Q: What does r2SCAN+rVV10 give for Si2O3S (P21)?
A: The B_0 is 27 GPa.

Task: estimate the r²SCAN result for Co4Mn4Si7PN16 (P1, no. 1).
Answer: B_0 200 GPa

Q: What does r2SCAN+U give for Mn7Fe16O32 (P-1, no. 2)?
A: The B_0 is 161 GPa.

Task: estimate the r²SCAN result for Cr4VWS12 (Amm2, no. 38).
Answer: B_0 31 GPa

Q: What does r²SCAN give for Zr5C4Sb (R-3m, no. 166)?
A: The B_0 is 179 GPa.

Task: estimate the r²SCAN result for FeCo4Ga (C2/m, no. 12).
Answer: B_0 181 GPa

Q: What does r²SCAN give for Ba3Sr6La6Al6Re4O35 (Immm, no. 71)?
A: The B_0 is 169 GPa.

Task: estimate the r2SCAN+U result for NaCuMnGeO4 (Pc, no. 7).
Answer: B_0 94 GPa

As measured, LaAl2 (Fd-3m) has a bulk modulus of 69 GPa.
Q: What does r²SCAN give for LaAl2 (I41/amd, no. 141)?
A: The B_0 is 66 GPa.

Task: estimate the r²SCAN result for Li2B3O2N2F (Cmc21, no. 36).
Answer: B_0 192 GPa

Task: estimate the r²SCAN result for Li3Be2As2Cl (I4/mmm, no. 139).
Answer: B_0 45 GPa

Q: What does r²SCAN give for Zr3Be4Si2 (P-62m)?
A: The B_0 is 137 GPa.